Calculated properties

[DFT-PBEsol] AuCu3O2(0001) surface (space group R-3m), 8.7 Å film: mean distance to the nearest neighbour = 1.881 Å, distance between the film's outermost nuclei = 7.245 Å, shortest distance between two atoms = 1.807 Å
[DFT-PBEsol] tin dioxide(0001) surface (space group P3221), 8.3 Å film: mean distance to the nearest neighbour = 1.957 Å, distance between the film's outermost nuclei = 6.128 Å, shortest distance between two atoms = 1.923 Å
[DFT-PBEsol] Cd2Hg2ZnS5(100) surface (space group Imm2), 4.1 Å film: mean distance to the nearest neighbour = 2.393 Å, distance between the film's outermost nuclei = 2.630 Å, shortest distance between two atoms = 2.245 Å
[DFT (LDA)] ordered Mg0.8Cd0.2O(010) surface (space group Immm), 8.6 Å film: mean distance to the nearest neighbour = 2.100 Å, distance between the film's outermost nuclei = 6.852 Å, shortest distance between two atoms = 2.041 Å